Calculations on Mn$_2$TaSe$_6$ [C2/m, no. 12] with r²SCAN+rVV10 yield a d ln M/d ln V of 0.21 and an inverse volume compressibility of 32.1 GPa. With r²SCAN, we obtain for GaAl3N4 [P-43m] a shear modulus μ of 126 GPa, a Young's modulus E of 315 GPa, a Poisson's ratio of 0.25, a D$_{calc}$ of 4.03 g/cm3, an inverse volume compressibility of 207 GPa and a universal elastic anisotropy index of 1.2. With r²SCAN+U, we obtain for Ba2VF8 [C2/m] a total magnetic moment per atom of 0.09 Bohr magnetons per atom. With r²SCAN+U shifted to the HSE06 gap, we obtain for YMn2AlO2(BO3)2 [Pc, no. 7] a direct absorption onset at α = 1 μm⁻¹ of 5.17 eV, a calculated absorption onset relative to the band gap of 1.00 eV, a direct absorption onset at α = 10 μm⁻¹ of 6.62 eV, a 589 nm absorption coefficient due to k-conserving transitions of 0.00 per μm and an ideal solar cell efficiency for a 0.5 μm thick absorber with direct absorption only of 0.0 %. With r²SCAN, we obtain for Sr2Ir4SnGe3 [P-4m2] a spectral width of the indefinite-permittivity range of 0.00 eV and an interband ε$_2$ averaged over 800–2500 nm of 37. Calculations on YNiAl$_2$ [Cmmm, no. 65] with r²SCAN yield a N(E$_F$) of 0.60 per eV per atom. With r²SCAN, we obtain for SrLaGa2 [P21/m] a Sr-4d N(E$_F$) per eV per Sr atom of 0.33, a La-5d N(E$_F$) per eV per La atom of 0.45, a La-4f N(E$_F$) per eV per La atom of 0.058, a Ga-4s N(E$_F$) per eV per Ga atom of 0.016 and a Ga-4p N(E$_F$) per eV per Ga atom of 0.47. With r²SCAN+U, we obtain for Mg2Cr2O7 [C2/m] a magnetisation μ$_{0M}$ of 0.18 T.